DFT results

DFT-HSE06 gives Ca₂O₆OsY (P2₁/c) a theoretical band gap of 2.37 eV. DFT-HSE06 predicts that FeInIrO6 (P-31c) has a theoretical band gap of 1.22 eV. DFT-r2SCAN gives Pd₂RuSc₃ (P4/mmm) a theoretical band gap of 0.00 eV. DFT-HSE06 predicts that Au₂BaBr₈ (I422) has a theoretical band gap of 1.69 eV. DFT-HSE06 gives AlAs₂LiNa₂ (Cmce) a theoretical band gap of 2.11 eV. DFT-HSE06 gives CaCuScTe₃ (P2₁/m) a theoretical band gap of 0.86 eV. DFT-HSE06 gives C₁₂H₆O₄·2H₂O (P-1) a theoretical band gap of 3.47 eV. DFT-HSE06 predicts that MoO₆Ta₂ (P4₂/mnm) has a theoretical band gap of 1.18 eV. DFT-HSE06 gives TlAgTiF6 (P3) a theoretical band gap of 4.76 eV. DFT-HSE06 gives B₂Ba₂ClLuO₆ (P2₁/m) a theoretical band gap of 5.83 eV. DFT-r2SCAN predicts that MoV₂ (I4/mmm) has a theoretical band gap of 0.00 eV. DFT-HSE06 predicts that OSc₂Si₂Sr₂ (I4/mmm) has a theoretical band gap of 0.00 eV. DFT-HSE06 gives Fe3Ni3Ir2 (Immm) a theoretical band gap of 0.00 eV. DFT-HSE06 predicts that Cs2Pb(TeO3)2 (R-3m) has a theoretical band gap of 3.88 eV. DFT-HSE06 gives Ca₄S₃ (R-3m) a theoretical band gap of 0.00 eV. DFT-r2SCAN gives Cu₂FeInSe₄ (I-42m) a theoretical band gap of 0.29 eV. DFT-HSE06 gives BiMn2InO6 (R3) a theoretical band gap of 1.10 eV. DFT-HSE06 predicts that Br₈Cd₂MnNa (P2/m) has a theoretical band gap of 1.29 eV. DFT-HSE06 gives sekaninaite (Al₄Fe₂O₁₈Si₅) a theoretical band gap of 4.16 eV. DFT-r2SCAN predicts that Ra2MgB6O12 (R-3) has a theoretical band gap of 5.76 eV. DFT-HSE06 gives F₉K₃MgV₂ (P-3m1) a theoretical band gap of 3.95 eV. DFT-HSE06 predicts that Ag10Si3S11 (P-1) has a theoretical band gap of 2.01 eV. DFT-HSE06 predicts that Cl₆Fr₂GaIn (Fm-3m) has a theoretical band gap of 2.40 eV. DFT-HSE06 gives Tb3Si2S8I (C2/c) (remark: 4f levels left out) a theoretical band gap of 3.39 eV.